Simulation summary

Compound  Space group  Theory  Result
CaSSeSn  Pmm2  r2SCAN+rVV10  second-order elastic constant C11 96.1 GPa; second-order elastic constant C12 15.0 GPa; second-order elastic constant C13 42.5 GPa; second-order elastic constant C22 135 GPa; second-order elastic constant C23 10.7 GPa; second-order elastic constant C33 76.4 GPa
Br2NpSe2  C2/m  r2SCAN+rVV10  second-order elastic constant C11 33.8 GPa; second-order elastic constant C12 17.2 GPa; second-order elastic constant C13 5.4 GPa; second-order elastic constant C22 42.9 GPa; second-order elastic constant C23 10.1 GPa; second-order elastic constant C33 24.2 GPa
Ba2Mg3H10 (barium magnesium hydride)  C2/m  DFT-r2SCAN  second-order elastic constant C11 84.4 GPa; second-order elastic constant C12 17.1 GPa; second-order elastic constant C13 29.0 GPa; second-order elastic constant C22 87.8 GPa; second-order elastic constant C23 30.1 GPa; second-order elastic constant C33 52.9 GPa
monoclinic AsGe  C2/m  r2SCAN+rVV10  second-order elastic constant C11 43.6 GPa; second-order elastic constant C12 32.3 GPa; second-order elastic constant C13 15.9 GPa; second-order elastic constant C22 137 GPa; second-order elastic constant C23 13.0 GPa; second-order elastic constant C33 102 GPa
Y2SnF8 (yttrium tin fluoride)  C2/m  DFT-r2SCAN  second-order elastic constant C44 51.1 GPa; second-order elastic constant C55 41.4 GPa; second-order elastic constant C66 48.5 GPa; second-order elastic constant C15 -33.9 GPa; second-order elastic constant C25 -8.5 GPa; second-order elastic constant C35 -4.5 GPa
FeMgO5P  Cc  r2SCAN+U  second-order elastic constant C44 66.7 GPa; second-order elastic constant C55 67.3 GPa; second-order elastic constant C66 62.3 GPa; second-order elastic constant C15 22.9 GPa; second-order elastic constant C25 -9.9 GPa; second-order elastic constant C35 -17.6 GPa
La3SnO3 (lanthanum tin oxide)  C2/m  DFT-r2SCAN  second-order elastic constant C11 127 GPa; second-order elastic constant C12 68.6 GPa; second-order elastic constant C13 53.3 GPa; second-order elastic constant C22 138 GPa; second-order elastic constant C23 66.9 GPa; second-order elastic constant C33 105 GPa
ScHfTi2N4  P2/m  DFT-r2SCAN  second-order elastic constant C46 19.7 GPa
CaAgScTe3 (calcium silver scandium telluride)  C2/m  r2SCAN+rVV10  second-order elastic constant C44 27.0 GPa; second-order elastic constant C55 20.5 GPa; second-order elastic constant C66 18.8 GPa; second-order elastic constant C15 0.8 GPa; second-order elastic constant C25 1.0 GPa; second-order elastic constant C35 3.7 GPa
BaCaCuS3  C2/m  DFT-r2SCAN  second-order elastic constant C46 2.1 GPa
C14H16CuN8O10  P-1  r2SCAN+rVV10  second-order elastic constant C24 -3.8 GPa; second-order elastic constant C25 0.1 GPa; second-order elastic constant C26 -1.2 GPa; second-order elastic constant C34 6.3 GPa; second-order elastic constant C35 2.8 GPa; second-order elastic constant C36 -13.4 GPa
C16H28Cl6MnN4  P-1  r2SCAN+rVV10  second-order elastic constant C45 2.8 GPa; second-order elastic constant C46 0.2 GPa; second-order elastic constant C56 1.5 GPa
sylvanite (AgAuTe4)  -  r2SCAN+rVV10  second-order elastic constant C46 -7.2 GPa
C12H8Cl2MnN4  P21/c  r2SCAN+rVV10  second-order elastic constant C44 7.7 GPa; second-order elastic constant C55 3.8 GPa; second-order elastic constant C66 2.0 GPa; second-order elastic constant C15 -0.3 GPa; second-order elastic constant C25 -1.5 GPa; second-order elastic constant C35 3.3 GPa
V6O11  P-1  r2SCAN+U  second-order elastic constant C44 86.9 GPa; second-order elastic constant C55 98.4 GPa; second-order elastic constant C66 106 GPa; second-order elastic constant C14 -15.6 GPa; second-order elastic constant C15 -17.2 GPa; second-order elastic constant C16 -17.2 GPa
BaNbS3 (barium niobium sulfide)  P63/mmc  DFT-r2SCAN  second-order elastic constant C11 85.7 GPa; second-order elastic constant C12 34.9 GPa; second-order elastic constant C13 22.4 GPa; second-order elastic constant C33 157 GPa; second-order elastic constant C44 1.6 GPa
farringtonite-type Co3(PO4)2  P21/c  r2SCAN+U  second-order elastic constant C46 0.1 GPa
LiMnO5P  P-1  r2SCAN+U  second-order elastic constant C44 103 GPa; second-order elastic constant C55 76.7 GPa; second-order elastic constant C66 25.1 GPa; second-order elastic constant C14 12.1 GPa; second-order elastic constant C15 0.8 GPa; second-order elastic constant C16 -24.1 GPa
La-Ag-Ga compound La3AgGa2  P4/mmm  DFT-r2SCAN  second-order elastic constant C11 76.8 GPa; second-order elastic constant C12 35.2 GPa; second-order elastic constant C13 48.1 GPa; second-order elastic constant C33 74.3 GPa; second-order elastic constant C44 26.5 GPa; second-order elastic constant C66 38.7 GPa
La-Zn-Sn compound La5Zn2Sn5  C2/m  DFT-r2SCAN  second-order elastic constant C46 -8.4 GPa
Ca-Rh-Ga compound CaRh2Ga3  Cmcm  DFT-r2SCAN  second-order elastic constant C11 111 GPa; second-order elastic constant C12 72.9 GPa; second-order elastic constant C13 54.0 GPa; second-order elastic constant C22 161 GPa; second-order elastic constant C23 81.2 GPa; second-order elastic constant C33 232 GPa
B2CaH10N2  C2  r2SCAN+rVV10  second-order elastic constant C44 4.1 GPa; second-order elastic constant C55 4.2 GPa; second-order elastic constant C66 18.6 GPa; second-order elastic constant C15 -0.2 GPa; second-order elastic constant C25 0.0 GPa; second-order elastic constant C35 -1.9 GPa
Mg2Rh2Ge3 (magnesium rhodium germanide)  C2/m  DFT-r2SCAN  second-order elastic constant C46 -2.6 GPa
SrHfGe2O7  C2  DFT-r2SCAN  second-order elastic constant C44 70.8 GPa; second-order elastic constant C55 81.3 GPa; second-order elastic constant C66 49.9 GPa; second-order elastic constant C15 -4.6 GPa; second-order elastic constant C25 41.6 GPa; second-order elastic constant C35 25.2 GPa
CCo2Ge2Y2  C2/m  DFT-r2SCAN  second-order elastic constant C11 226 GPa; second-order elastic constant C12 50.0 GPa; second-order elastic constant C13 54.4 GPa; second-order elastic constant C22 228 GPa; second-order elastic constant C23 102 GPa; second-order elastic constant C33 192 GPa
AgAuAl2Te4 (silver gold aluminum telluride)  I-42m  r2SCAN+rVV10  second-order elastic constant C11 67.7 GPa; second-order elastic constant C12 48.0 GPa; second-order elastic constant C13 46.8 GPa; second-order elastic constant C33 71.5 GPa; second-order elastic constant C44 20.8 GPa; second-order elastic constant C66 25.6 GPa
C11H12N2OS  P-1  r2SCAN+rVV10  second-order elastic constant C44 3.6 GPa; second-order elastic constant C55 8.3 GPa; second-order elastic constant C66 9.8 GPa; second-order elastic constant C14 0.3 GPa; second-order elastic constant C15 0.8 GPa; second-order elastic constant C16 4.5 GPa
C13H12O4  P21  r2SCAN+rVV10  second-order elastic constant C11 20.6 GPa; second-order elastic constant C12 10.2 GPa; second-order elastic constant C13 6.9 GPa; second-order elastic constant C22 18.1 GPa; second-order elastic constant C23 6.8 GPa; second-order elastic constant C33 34.5 GPa
Ag2AuGeTe4  I-42m  r2SCAN+rVV10  second-order elastic constant C11 61.2 GPa; second-order elastic constant C12 47.5 GPa; second-order elastic constant C13 49.2 GPa; second-order elastic constant C33 64.4 GPa; second-order elastic constant C44 17.1 GPa; second-order elastic constant C66 16.7 GPa
Sc-Ag-Zn compound Sc6AgZn5  Cmmm  DFT-r2SCAN  second-order elastic constant C11 161 GPa; second-order elastic constant C12 23.0 GPa; second-order elastic constant C13 65.9 GPa; second-order elastic constant C22 161 GPa; second-order elastic constant C23 65.3 GPa; second-order elastic constant C33 118 GPa
Ba5CaTe6 (barium calcium telluride)  C2/m  r2SCAN+rVV10  second-order elastic constant C46 10.6 GPa
BaZnAlSi2  I-4m2  DFT-r2SCAN  second-order elastic constant C11 87.9 GPa; second-order elastic constant C12 44.4 GPa; second-order elastic constant C13 60.2 GPa; second-order elastic constant C33 78.0 GPa; second-order elastic constant C44 54.6 GPa; second-order elastic constant C66 48.2 GPa